{"formula": "gaseous MoF3Cl3", "case": "name: trichlorotrifluoromolybdenum", "xc": "B2GP-PLYP-D3(BJ)//ωB97X-D3(BJ)", "remark": "not checked against measurements", "AIE [eV]": 10.72, "EA (vertical) [eV]": 4.15, "adiabatic electron affinity [eV]": 4.49, "anion VDE [eV]": 4.59}
{"formula": "clean (0001) facet of Co", "case": "reaction Ru(tmm)(CO)3 → Ru(tmm)(CO)2* + CO* (Ru(tmm)(CO)3 = tricarbonyl(trimethylenemethane)ruthenium) at a full inhibitor layer of (dimethylamino)trimethylsilane (bound by SiMe3(NMe2) → SiC5H14N* + ½ H2; 2.0 per nm²), surface cell area 1.47 nm², p = 10 Pa", "xc": "transition-state theory on optB88-vdW//r²SCAN+rVV10", "remark": "not checked against measurements; from a constrained structure, not a true saddle; the inhibitors move aside, over an unknown barrier; the top may be a constrained point on the way into the layer; with estimated vibrations", "base-10 logarithm of the per-site net rate in s⁻¹ at 150 °C, assuming no competing reactions": 2.9, "base-10 logarithm of the per-site net rate in s⁻¹ at 250 °C, assuming no competing reactions": 1.9, "base-10 logarithm of the per-site net rate in s⁻¹ at 350 °C, assuming no competing reactions": 1.2}